Computed values

r2SCAN run on CaGeO₃ (I4₁/a), evaluated at temperature T = 600 K finished: frequency below which heat is carried (50%) = 62 cm-1, frequency below which heat is carried (90%) = 151 cm-1